Hf3 O8 Zr1 [P1], +3% shear strain between [010] and [001] by DFT (PBEsol) (remark: doubtful) -> direction-averaged hole mass mh (harmonic mean) 2.664 m₀
B2 N1 P1 [Amm2], at 2 GPa by r²SCAN+D3(BJ) -> a-axis length 6.686 angstrom, cell length b 2.822 angstrom, unit-cell parameter c 15.02 angstrom, ρ 2.341 g/cm³, average nearest-neighbor distance 1.574 angstrom, d_min(N–first shell) 1.409 angstrom
TaMoS4, sheet by DFT (PBEsol) -> DOS near EF (about ±0.2 eV) 0.443 states/eV per atom
Ga1 In1 P1 Sb1 [P3m1], +2.4% biaxial strain in the (0001) plane by DFT (PBE) -> lowest zone-centre optic mode frequency (negative when imaginary) 44.27 cm^-1